crystal & symmetry & system & theory & remark & compression modulus [GPa] \\
\hline
Nb$_2$CoZn & No. 123 & - & GGA-PBEsol & - & 180 \\
HfIr$_7$ & No. 225 & - & GFN1-xTB (tight binding) & - & 162 \\
K$_2$CdGeO$_4$ & No. 82 & - & MACE-MPA-0 (machine-learned potential) & - & 47 \\
ZrCrGaC & No. 156 & - & MACE-MPA-0 (machine-learned potential) & - & 132 \\
BCl$_3$ (trichloroborane) & No. 176 & at a pressure of 8 GPa & PBEsol+D3 & - & 52 \\
PdCu4 & C2/m & - & SevenNet-l3i5 (machine-learned potential) & - & 154 \\
TiNb$_2$Ga$_3$ & No. 65 & fixed TiV$_2$Ga$_3$ cell & HSE & - & 237 \\
RuIr6Ni & P4/mmm & - & SevenNet-0 (machine-learned potential) & - & 327 \\
strontium dicarbide-II & - & - & GGA-PBEsol & - & 48 \\
KHgH$_3$ & No. 221 & - & DFT-LDA & - & 57 \\
full-Heusler TiRu$_2$Ga & - & - & r²SCAN & - & 232 \\
ScPt$_7$ & No. 225 & - & PET-OMAD-S (machine-learned potential) & - & 244 \\
SnReS$_4$ & No. 156 & - & r2SCAN+rVV10 & - & 49 \\
Ta8Ru3Cu5 & P4mm & - & MACE-MPA-0 (machine-learned potential) & - & 199 \\
Au$_4$Cu$_3$Hg & No. 139 & - & HSE & - & 129 \\
ordered AlP$_{0.25}$As$_{0.25}$Sb$_{0.5}$ & No. 121 & - & PET-OMat-S (machine-learned potential) & - & 59 \\
Hf$_2$TaW$_6$ & No. 12 & - & GGA-PBEsol & - & 244 \\
HfNbIr$_6$ & No. 225 & - & SevenNet-0 (machine-learned potential) & - & 296 \\
ZnPd2In & Fm-3m & - & WC & - & 154 \\
Zr$_2$Ta$_2$C$_3$ & No. 12 & - & MACE-MPA-0 (machine-learned potential) & - & 223 \\
Mn$_3$FePt$_4$ & No. 123 & - & PET-OMat-S (machine-learned potential) & not the ground state & 165 \\
Fe$_4$IrMnSi$_2$ & No. 115 & - & PET-OMat-S (machine-learned potential) & - & 195 \\
CaGdIrPt & No. 38 & - & MACE-MPA-0 (machine-learned potential) & - & 81 \\
Ge$_2$Te$_5$ & No. 12 & - & PET-MAD-S 1.6 (machine-learned potential) & - & 17 \\
Ca$_2$IrNi$_3$P$_4$ & No. 115 & - & PET-OMat-S (machine-learned potential) & - & 128 \\
ScHfYTi$_5$ & No. 38 & - & MACE-MPA-0 (machine-learned potential) & - & 89 \\
Cs$_2$SnBr$_4$I$_2$ & No. 139 & - & BEEF-vdW & - & 9 \\
Cs3SO4F & I4/mcm & - & r²SCAN & - & 28 \\
HfPd$_4$Al$_3$ & No. 166 & - & PET-OMAD-S (machine-learned potential) & - & 156 \\
Ti3Co5Al2 & P4/mmm & - & PET-OMat-S (machine-learned potential) & - & 163 \\
Ru$_2$ErGeC & Cmcm, #63 & - & PET-OMat-S (machine-learned potential) & - & 170 \\
PbSrPBr & R3m & - & GGA-PBEsol & - & 27 \\